Calculations on NF3 adsorbed on bare rutile TiO2(110) (coverage 0.87 per nm², intact) with RPBE-D3//r²SCAN+rVV10 (remark: not checked against measurements; depends on the slab's thickness) yield an electronic adsorption energy ΔE_ads, exothermic negative of -0.19 eV.
With r²SCAN+rVV10, we obtain for EtSH adsorbed on aminated monoclinic HfO2(001), with 3.8 bridging NH2 and 3.8 bridging OH per nm² (molecular adsorption, coverage 0.95 nm⁻²) (remark: not checked against measurements; the surface is metastable, as it has a lower form) an electronic adsorption energy ΔE_ads, exothermic negative of -0.72 eV.
Calculations on Hf(OiPr)4 adsorbed on α-cristobalite SiO2(101) with 4.9 single silanols per nm² (molecular adsorption, coverage 0.61 nm⁻²) with ωB97M-V//r²SCAN+rVV10 (remark: the same calculation in r2SCAN+rVV10 missed its lab check; counts from the monomer, though the vapour can be largely dimers; at best metastable, as a reacted form is lower in r2SCAN+rVV10) yield an electronic adsorption energy ΔE_ads, exothermic negative of -1.71 eV.
With optB88-vdW//rev-vdW-DF2, we obtain for CH3I adsorbed on the Ir (111) facet (remark: the same calculation in rev-vdW-DF2 missed its lab check) an adsorbate binding energy (negative = attractive) of -1.06 eV and a formation energy E_f with respect to gaseous CH4, HI and H2 of -0.43 eV.